DFT results

1. ordered CdSiSb0.5P0.5As [C2]: PET-OMat-S+D3(BJ) (machine-learned potential) Voigt–Reuss–Hill shear modulus 31.25 GPa, Hill-averaged Young's modulus 80.66 GPa, max. Γ phonon freq. (computed cell) 457.8 cm^-1, enthalpy of mixing ΔH_mix from the I212121 end members CdSiPAs and CdSiSbAs -1.204 meV atom⁻¹, Poisson's ratio (Voigt–Reuss–Hill average) 0.290, longitudinal sound velocity v_l (polycrystalline) 4.616 km/s
2. Ga3Al3P2As4 [Pm]: PBEsol Voigt–Reuss–Hill shear modulus 43.85 GPa, Hill-averaged Young's modulus 110.2 GPa, Poisson's ratio (Voigt–Reuss–Hill average) 0.257, calculated Vickers hardness (empirical relation) 6.621 GPa
3. Hf2RuZn [P4/mmm]: PET-MAD-S 1.6 (machine-learned potential) Voigt–Reuss–Hill shear modulus 49.27 GPa, Hill-averaged Young's modulus 132.0 GPa, elastic stiffness c11 219.9 GPa, elastic stiffness c12 87.94 GPa, elastic stiffness c13 115.4 GPa, elastic stiffness c33 159.7 GPa
4. CrPt5 [Cmmm]: PET-OMat-S (machine-learned potential) Voigt–Reuss–Hill shear modulus 78.50 GPa, Hill-averaged Young's modulus 210.5 GPa, Poisson's ratio (Voigt–Reuss–Hill average) 0.341, longitudinal sound velocity v_l (polycrystalline) 4.148 km/s, polycrystalline transverse sound velocity 2.040 km/s, Debye temperature (elastic) 276.1 K
5. TiSnGe2O8 [Immm]: rigid-ion Morse (force field) Voigt–Reuss–Hill shear modulus 139.7 GPa, Hill-averaged Young's modulus 353.2 GPa, max. Γ phonon freq. (computed cell) 943.5 cm^-1, enthalpy of mixing ΔH_mix from the Cmmm end members SnGeO4 and TiGeO4 5.145 meV atom⁻¹, Poisson's ratio (Voigt–Reuss–Hill average) 0.264, longitudinal sound velocity v_l (polycrystalline) 8.581 km/s
6. ordered Ta0.25Nb0.75Ni2Cu [Fmm2]: PET-OMat-S (machine-learned potential) Voigt–Reuss–Hill shear modulus 68.64 GPa, Hill-averaged Young's modulus 184.3 GPa, max. Γ phonon freq. (computed cell) 259.4 cm^-1, enthalpy of mixing ΔH_mix from the Pmmn end members NbNi2Cu and TaNi2Cu 0.057 meV atom⁻¹, Poisson's ratio (Voigt–Reuss–Hill average) 0.343, longitudinal sound velocity v_l (polycrystalline) 5.444 km/s
7. AgCuAl4 [P3m1]: EAM (force field) Voigt–Reuss–Hill shear modulus 32.30 GPa, Hill-averaged Young's modulus 87.05 GPa, elastic stiffness c11 149.1 GPa, elastic stiffness c12 78.18 GPa, elastic stiffness c13 68.31 GPa, elastic stiffness c33 132.6 GPa
8. ZrTeSe4 [P2/m]: rev-vdW-DF2 Voigt–Reuss–Hill shear modulus 20.42 GPa, Hill-averaged Young's modulus 50.41 GPa, Poisson's ratio (Voigt–Reuss–Hill average) 0.234
9. Ni3PtCu12 [Im-3m]: EAM (force field) Voigt–Reuss–Hill shear modulus 63.48 GPa, Hill-averaged Young's modulus 164.4 GPa, max. Γ phonon freq. (computed cell) 290.3 cm^-1, enthalpy of mixing ΔH_mix from the Pm-3m end members PtCu3 and NiCu3 4.710 meV atom⁻¹, Poisson's ratio (Voigt–Reuss–Hill average) 0.295, longitudinal sound velocity v_l (polycrystalline) 4.632 km/s
10. ordered Mg0.4Cd0.6S0.6Te0.4 [R3m]: SevenNet-l3i5 (machine-learned potential) Voigt–Reuss–Hill shear modulus 15.45 GPa, Hill-averaged Young's modulus 41.41 GPa, elastic stiffness c11 66.96 GPa, elastic stiffness c12 33.20 GPa, elastic stiffness c13 28.68 GPa, elastic stiffness c33 74.00 GPa
11. Co2ZrSi2 [I4/mmm]: PET-OMat-S (machine-learned potential) Voigt–Reuss–Hill shear modulus 99.00 GPa, Hill-averaged Young's modulus 249.7 GPa, Poisson's ratio (Voigt–Reuss–Hill average) 0.261, longitudinal sound velocity v_l (polycrystalline) 6.865 km/s, polycrystalline transverse sound velocity 3.904 km/s, Debye temperature (elastic) 541.8 K
12. MgHgZn4Te6 [Cm]: PET-MAD-S 1.6 (machine-learned potential) Voigt–Reuss–Hill shear modulus 18.74 GPa, Hill-averaged Young's modulus 49.13 GPa, Poisson's ratio (Voigt–Reuss–Hill average) 0.311
13. PdPt3Ni6 [Pm]: MACE-MPA-0 (machine-learned potential) Voigt–Reuss–Hill shear modulus 74.62 GPa, Hill-averaged Young's modulus 199.9 GPa, max. Γ phonon freq. (computed cell) 247.8 cm^-1, enthalpy of mixing ΔH_mix from the Pm end members Pt2Ni3 and Pd2Ni3 -13.63 meV atom⁻¹, Poisson's ratio (Voigt–Reuss–Hill average) 0.340, longitudinal sound velocity v_l (polycrystalline) 4.799 km/s
14. Mg5ZnGeO8 [Immm]: MACE-MPA-0 (machine-learned potential) Voigt–Reuss–Hill shear modulus 84.77 GPa, Hill-averaged Young's modulus 209.4 GPa, max. Γ phonon freq. (computed cell) 566.1 cm^-1, enthalpy of mixing ΔH_mix from the Fm-3m end members Mg6GeO8 and Zn6GeO8 -2.367 meV atom⁻¹, Poisson's ratio (Voigt–Reuss–Hill average) 0.235, longitudinal sound velocity v_l (polycrystalline) 7.667 km/s
15. Nb3As2P [Imm2]: MACE-MPA-0 (machine-learned potential) Voigt–Reuss–Hill shear modulus 99.53 GPa, Hill-averaged Young's modulus 255.0 GPa, Poisson's ratio (Voigt–Reuss–Hill average) 0.281, longitudinal sound velocity v_l (polycrystalline) 6.571 km/s, polycrystalline transverse sound velocity 3.627 km/s, Debye temperature (elastic) 469.7 K
16. Hf2TiC2 [C2/m]: PET-OMat-S (machine-learned potential) Voigt–Reuss–Hill shear modulus 117.2 GPa, Hill-averaged Young's modulus 286.6 GPa, Poisson's ratio (Voigt–Reuss–Hill average) 0.223, longitudinal sound velocity v_l (polycrystalline) 5.701 km/s, polycrystalline transverse sound velocity 3.406 km/s, Debye temperature (elastic) 464.5 K
17. VRu3Te6 [R-3]: PET-OMat-S (machine-learned potential) Voigt–Reuss–Hill shear modulus 42.75 GPa, Hill-averaged Young's modulus 108.5 GPa, elastic stiffness c11 135.1 GPa, elastic stiffness c12 50.64 GPa, elastic stiffness c13 58.27 GPa, elastic stiffness c33 103.4 GPa
18. Nb2Mo2WAl [Cm]: PET-OMat-S (machine-learned potential) Voigt–Reuss–Hill shear modulus 62.17 GPa, Hill-averaged Young's modulus 168.5 GPa, max. Γ phonon freq. (computed cell) 308.8 cm^-1, enthalpy of mixing ΔH_mix from the C2/m end members Mo4WAl and Nb4WAl 4.164 meV atom⁻¹, Poisson's ratio (Voigt–Reuss–Hill average) 0.355, longitudinal sound velocity v_l (polycrystalline) 5.323 km/s
19. KMnCl3 [P21/m]: PBEsol (remark: not the ground state) Voigt–Reuss–Hill shear modulus 5.18 GPa, Hill-averaged Young's modulus 13.70 GPa, maximum spin magnetic moment on a single atom 4.284 μB, Poisson's ratio (Voigt–Reuss–Hill average) 0.322, longitudinal sound velocity v_l (polycrystalline) 2.999 km/s, polycrystalline transverse sound velocity 1.537 km/s [expt.: KMnCl3 (orthorhombic, Pnma): ordered moment = 3.78 μB (for Mn, 1.4 K)]
20. Ga2SiSe [I-42d]: HSE06 Voigt–Reuss–Hill shear modulus 37.87 GPa, Hill-averaged Young's modulus 94.59 GPa, elastic stiffness c11 95.57 GPa, elastic stiffness c12 47.04 GPa, elastic stiffness c13 44.21 GPa, elastic stiffness c33 103.4 GPa
21. Sr4Ca3Au2 [C2/m]: PET-MAD-S 1.6 (machine-learned potential) Voigt–Reuss–Hill shear modulus 8.41 GPa, Hill-averaged Young's modulus 22.08 GPa, Poisson's ratio (Voigt–Reuss–Hill average) 0.312, longitudinal sound velocity v_l (polycrystalline) 2.783 km/s, polycrystalline transverse sound velocity 1.455 km/s, Debye temperature (elastic) 141.5 K
22. ordered Ag2Zn0.5Cd0.5AlTe4 [C2]: MACE-MPA-0 (machine-learned potential) Voigt–Reuss–Hill shear modulus 12.30 GPa, Hill-averaged Young's modulus 33.27 GPa, max. Γ phonon freq. (computed cell) 279.5 cm^-1, enthalpy of mixing ΔH_mix from the I-4 end members Ag2ZnAlTe4 and Ag2CdAlTe4 2.408 meV atom⁻¹, Poisson's ratio (Voigt–Reuss–Hill average) 0.352, longitudinal sound velocity v_l (polycrystalline) 3.174 km/s
23. ordered Hg0.4Mg0.6S0.2Te0.4Se0.4 [Pm]: MACE-MPA-0 (machine-learned potential) Voigt–Reuss–Hill shear modulus 14.68 GPa, Hill-averaged Young's modulus 38.89 GPa, max. Γ phonon freq. (computed cell) 331.2 cm^-1, enthalpy of mixing ΔH_mix from the R3m end members Hg2Mg3SSe4 and Hg2Mg3STe4 8.317 meV atom⁻¹, Poisson's ratio (Voigt–Reuss–Hill average) 0.325, longitudinal sound velocity v_l (polycrystalline) 3.373 km/s
24. BAl4PSb2As2 [Pm]: MACE-MPA-0 (machine-learned potential) Voigt–Reuss–Hill shear modulus 29.94 GPa, Hill-averaged Young's modulus 78.81 GPa, max. Γ phonon freq. (computed cell) 472.5 cm^-1, enthalpy of mixing ΔH_mix from the R3m end members BAl4PSb4 and BAl4PAs4 15.85 meV atom⁻¹, Poisson's ratio (Voigt–Reuss–Hill average) 0.316, calculated Vickers hardness (empirical relation) 4.521 GPa
25. Na2ZnSnS4 [I-42m]: PET-MAD-S 1.6 (machine-learned potential) Voigt–Reuss–Hill shear modulus 9.10 GPa, Hill-averaged Young's modulus 25.43 GPa, elastic stiffness c11 48.81 GPa, elastic stiffness c12 42.88 GPa, elastic stiffness c13 29.58 GPa, elastic stiffness c33 68.40 GPa
26. Al4TiGeO10 [Amm2]: MACE-MPA-0+D3(BJ) (machine-learned potential) Voigt–Reuss–Hill shear modulus 100.1 GPa, Hill-averaged Young's modulus 256.6 GPa, Poisson's ratio (Voigt–Reuss–Hill average) 0.282
27. K4TlInCl6 [C2/m]: MACE-MPA-0 (machine-learned potential) Voigt–Reuss–Hill shear modulus 8.36 GPa, Hill-averaged Young's modulus 21.61 GPa, max. Γ phonon freq. (computed cell) 143.1 cm^-1, enthalpy of mixing ΔH_mix from the Immm end members K2TlCl3 and K2InCl3 0.066 meV atom⁻¹, Poisson's ratio (Voigt–Reuss–Hill average) 0.292, longitudinal sound velocity v_l (polycrystalline) 3.179 km/s
28. AgAlSe2 [P-4m2]: HSE06 Voigt–Reuss–Hill shear modulus 19.49 GPa, Hill-averaged Young's modulus 52.52 GPa, elastic stiffness c11 95.29 GPa, elastic stiffness c12 26.77 GPa, elastic stiffness c13 47.53 GPa, elastic stiffness c33 82.54 GPa
29. ordered Cs2S0.5Se0.5 [R-3m]: PBEsol (remark: doubtful: it relaxed to a cell whose proportions differ from the given one's by over 8%) Voigt–Reuss–Hill shear modulus 5.71 GPa, Hill-averaged Young's modulus 15.18 GPa, Poisson's ratio (Voigt–Reuss–Hill average) 0.328, longitudinal sound velocity v_l (polycrystalline) 2.386 km/s, polycrystalline transverse sound velocity 1.206 km/s, Debye temperature (elastic) 113.0 K
30. Ca2Zn11CuGe4 [I4/mmm]: PET-OMat-S (machine-learned potential) Voigt–Reuss–Hill shear modulus 27.05 GPa, Hill-averaged Young's modulus 71.24 GPa, max. Γ phonon freq. (computed cell) 235.9 cm^-1, enthalpy of mixing ΔH_mix from the P4/mmm end members CaCu6Ge2 and CaZn6Ge2 -12.68 meV atom⁻¹, Poisson's ratio (Voigt–Reuss–Hill average) 0.317, longitudinal sound velocity v_l (polycrystalline) 4.056 km/s
31. Li6AgPdGa4Al6 [P-62m]: PET-MAD-S 1.6 (machine-learned potential) Voigt–Reuss–Hill shear modulus 42.89 GPa, Hill-averaged Young's modulus 104.9 GPa, elastic stiffness c11 144.9 GPa, elastic stiffness c12 33.55 GPa, elastic stiffness c13 34.94 GPa, elastic stiffness c33 85.81 GPa
32. Yb3GdCu8 [P-4m2]: MACE-MPA-0 (machine-learned potential) Voigt–Reuss–Hill shear modulus 26.63 GPa, Hill-averaged Young's modulus 71.07 GPa, max. Γ phonon freq. (computed cell) 211.1 cm^-1, Poisson's ratio (Voigt–Reuss–Hill average) 0.334, longitudinal sound velocity v_l (polycrystalline) 3.316 km/s, polycrystalline transverse sound velocity 1.655 km/s